| Crystal | Symmetry | Theory | Result |
|---|---|---|---|
| Al<sub>2</sub>SnTe | I-42d | the study of doping limits (r2SCAN+rVV10, against HSE06's band edges) | p-type pinning level E<sub>pin</sub> − E<sub>VBM</sub> 0.27 eV; n-type doping limit (E<sub>CBM</sub> − E<sub>F</sub>) 0.407 eV |
| Ag<sub>2</sub>CdSnTe<sub>4</sub> | I-4 | the study of doping limits (r2SCAN+rVV10, against HSE06's band edges) | p-type pinning level E<sub>pin</sub> − E<sub>VBM</sub> 0.10 eV; n-type doping limit (E<sub>CBM</sub> − E<sub>F</sub>) 0.216 eV |
| MoSeS | Pnma | the study of doping limits (r2SCAN+rVV10, against HSE06's band edges) | p-type pinning level E<sub>pin</sub> − E<sub>VBM</sub> -1.54 eV; n-type doping limit (E<sub>CBM</sub> − E<sub>F</sub>) -0.97 eV |
| Ga<sub>2</sub>Al<sub>4</sub>O<sub>9</sub> | P-3c1 | the study of doping limits (r2SCAN, against HSE06's band edges) | p-type pinning level E<sub>pin</sub> − E<sub>VBM</sub> 1.05 eV |
| CuHg<sub>2</sub>BS<sub>4</sub> | Pmn2<sub>1</sub> | the study of doping limits (r2SCAN, against HSE06's band edges) | p-type pinning level E<sub>pin</sub> − E<sub>VBM</sub> 0.34 eV; n-type doping limit (E<sub>CBM</sub> − E<sub>F</sub>) 0.629 eV |
| Rh<sub>3</sub>TlSnS<sub>2</sub> | R-3m | the study of doping limits (r2SCAN+rVV10, against HSE06's band edges) | p-type pinning level E<sub>pin</sub> − E<sub>VBM</sub> -0.11 eV |
| Li<sub>2</sub>HfN<sub>2</sub> | P-3m1 | the study of doping limits (r2SCAN, against HSE06's band edges) | p-type pinning level E<sub>pin</sub> − E<sub>VBM</sub> 0.40 eV; n-type doping limit (E<sub>CBM</sub> − E<sub>F</sub>) 0.21 eV |
| In<sub>2</sub>Ga<sub>4</sub>O<sub>9</sub> | C2/m | the study of doping limits (r2SCAN, against HSE06's band edges) | p-type pinning level E<sub>pin</sub> − E<sub>VBM</sub> 0.84 eV; n-type doping limit (E<sub>CBM</sub> − E<sub>F</sub>) -1.46 eV; lesser of the p-type doping limit above E<sub>V</sub> and the n-type doping limit below E<sub>C</sub> -1.46 eV |
| Sc<sub>2</sub>SnTe<sub>4</sub> | Pnma | the study of doping limits (r2SCAN+rVV10, against HSE06's band edges) | p-type pinning level E<sub>pin</sub> − E<sub>VBM</sub> -0.07 eV; n-type doping limit (E<sub>CBM</sub> − E<sub>F</sub>) 0.48 eV; lesser of the p-type doping limit above E<sub>V</sub> and the n-type doping limit below E<sub>C</sub> -0.07 eV |
| KCu<sub>3</sub>S<sub>2</sub> | C2/m | the study of doping limits (r2SCAN+rVV10, against HSE06's band edges) | p-type pinning level E<sub>pin</sub> − E<sub>VBM</sub> -0.70 eV; n-type doping limit (E<sub>CBM</sub> − E<sub>F</sub>) 0.97 eV |
| CuMgInTe<sub>3</sub> | C222 | the study of doping limits (r2SCAN+rVV10, against HSE06's band edges) | p-type pinning level E<sub>pin</sub> − E<sub>VBM</sub> 0.34 eV; n-type doping limit (E<sub>CBM</sub> − E<sub>F</sub>) 0.32 eV; lesser of the p-type doping limit above E<sub>V</sub> and the n-type doping limit below E<sub>C</sub> 0.32 eV |
| Zn<sub>2</sub>HfO<sub>4</sub> | P4<sub>1</sub>22 | the study of doping limits (r2SCAN, against HSE06's band edges) | p-type pinning level E<sub>pin</sub> − E<sub>VBM</sub> 1.85 eV; n-type doping limit (E<sub>CBM</sub> − E<sub>F</sub>) 0.72 eV; lesser of the p-type doping limit above E<sub>V</sub> and the n-type doping limit below E<sub>C</sub> 0.72 eV |
| MgSnP2 | I-42d | the study of doping limits (r2SCAN, against HSE06's band edges) | p-type pinning level E<sub>pin</sub> − E<sub>VBM</sub> 0.65 eV; n-type doping limit (E<sub>CBM</sub> − E<sub>F</sub>) 0.18 eV |
| Ca<sub>2</sub>BiO<sub>2</sub>(AsO<sub>4</sub>) | Cmc2<sub>1</sub> | the study of doping limits (r2SCAN, against HSE06's band edges) | p-type pinning level E<sub>pin</sub> − E<sub>VBM</sub> 0.75 eV; n-type doping limit (E<sub>CBM</sub> − E<sub>F</sub>) 1.12 eV |
| CsGaS2-mC16 | C2/c | the study of doping limits (r2SCAN+rVV10, against HSE06's band edges) | p-type pinning level E<sub>pin</sub> − E<sub>VBM</sub> 0.08 eV |
| Y2O2(CN2) | P-3m1 | the study of doping limits (r2SCAN, against HSE06's band edges) | p-type pinning level E<sub>pin</sub> − E<sub>VBM</sub> 2.11 eV |
| Sr<sub>3</sub>P<sub>2</sub> | R-3 | the study of doping limits (r2SCAN, against HSE06's band edges) | p-type pinning level E<sub>pin</sub> − E<sub>VBM</sub> 0.87 eV; n-type doping limit (E<sub>CBM</sub> − E<sub>F</sub>) -0.89 eV |
| CuGeAsS | Pmn2<sub>1</sub> | the study of doping limits (r2SCAN+rVV10, against HSE06's band edges) | p-type pinning level E<sub>pin</sub> − E<sub>VBM</sub> -0.96 eV; n-type doping limit (E<sub>CBM</sub> − E<sub>F</sub>) 0.031 eV |
| ZnAl<sub>2</sub>GeN<sub>4</sub> | Pmn2<sub>1</sub> | the study of doping limits (r2SCAN, against HSE06's band edges) | p-type pinning level E<sub>pin</sub> − E<sub>VBM</sub> 2.08 eV; n-type doping limit (E<sub>CBM</sub> − E<sub>F</sub>) 1.404 eV |
| CdAlSbSe | Pmn2<sub>1</sub> | the study of doping limits (r2SCAN, against HSE06's band edges) | p-type pinning level E<sub>pin</sub> − E<sub>VBM</sub> 0.12 eV; n-type doping limit (E<sub>CBM</sub> − E<sub>F</sub>) 0.13 eV |
| Na<sub>3</sub>Ca<sub>2</sub>SbS<sub>6</sub> | C2/m | the study of doping limits (r2SCAN, against HSE06's band edges) | p-type pinning level E<sub>pin</sub> − E<sub>VBM</sub> 0.93 eV; n-type doping limit (E<sub>CBM</sub> − E<sub>F</sub>) 0.102 eV |
| MgHgZn<sub>2</sub>Se<sub>4</sub> | I-42m | the study of doping limits (r2SCAN, against HSE06's band edges) | p-type pinning level E<sub>pin</sub> − E<sub>VBM</sub> 0.00 eV; n-type doping limit (E<sub>CBM</sub> − E<sub>F</sub>) 0.04 eV |
| Sb3AsTe6 | R3m | the study of doping limits (r2SCAN+rVV10, against HSE06's band edges) | p-type pinning level E<sub>pin</sub> − E<sub>VBM</sub> -0.29 eV; n-type doping limit (E<sub>CBM</sub> − E<sub>F</sub>) 0.24 eV |
| scheelite-type LuVO<sub>4</sub> | I4<sub>1</sub>/a | the study of doping limits (r2SCAN, against HSE06's band edges) | p-type pinning level E<sub>pin</sub> − E<sub>VBM</sub> 1.23 eV; n-type doping limit (E<sub>CBM</sub> − E<sub>F</sub>) -0.39 eV |
| KLiMgTe<sub>2</sub> | P2/m | the study of doping limits (r2SCAN, against HSE06's band edges) | p-type pinning level E<sub>pin</sub> − E<sub>VBM</sub> 0.60 eV; n-type doping limit (E<sub>CBM</sub> − E<sub>F</sub>) 0.362 eV |
| CuZn<sub>2</sub>GaTe<sub>4</sub> | I-4 | the study of doping limits (r2SCAN, against HSE06's band edges) | p-type pinning level E<sub>pin</sub> − E<sub>VBM</sub> 0.10 eV; n-type doping limit (E<sub>CBM</sub> − E<sub>F</sub>) 0.63 eV |
| Ti<sub>2</sub>Sn<sub>3</sub>O<sub>10</sub> | Cmm2 | the study of doping limits (r2SCAN, against HSE06's band edges) | p-type pinning level E<sub>pin</sub> − E<sub>VBM</sub> 1.43 eV; n-type doping limit (E<sub>CBM</sub> − E<sub>F</sub>) -0.13 eV |
| rock-salt PbTe | Fm-3m | the study of doping limits (r2SCAN+rVV10, against HSE06's band edges) | p-type pinning level E<sub>pin</sub> − E<sub>VBM</sub> -0.32 eV; n-type doping limit (E<sub>CBM</sub> − E<sub>F</sub>) 0.06 eV |
| MgAl<sub>2</sub>SiN<sub>4</sub> | Pmn2<sub>1</sub> | the study of doping limits (r2SCAN+rVV10, against HSE06's band edges) | p-type pinning level E<sub>pin</sub> − E<sub>VBM</sub> 1.75 eV; n-type doping limit (E<sub>CBM</sub> − E<sub>F</sub>) 1.20 eV; larger of the n-type and p-type doping limits 1.75 eV |
| LiGe<sub>3</sub>P<sub>3</sub> | Pbam | the study of doping limits (r2SCAN, against HSE06's band edges) | p-type pinning level E<sub>pin</sub> − E<sub>VBM</sub> 0.31 eV; n-type doping limit (E<sub>CBM</sub> − E<sub>F</sub>) 0.45 eV |
| AgZn2InTe4 | I-4 | the study of doping limits (r2SCAN, against HSE06's band edges) | p-type pinning level E<sub>pin</sub> − E<sub>VBM</sub> 0.23 eV; n-type doping limit (E<sub>CBM</sub> − E<sub>F</sub>) 0.172 eV |
| chalcopyrite CuGaSe<sub>2</sub> | I-42d | the study of doping limits (r2SCAN+rVV10, against HSE06's band edges) | p-type pinning level E<sub>pin</sub> − E<sub>VBM</sub> -0.36 eV; n-type doping limit (E<sub>CBM</sub> − E<sub>F</sub>) 0.55 eV; lesser of the p-type doping limit above E<sub>V</sub> and the n-type doping limit below E<sub>C</sub> -0.36 eV |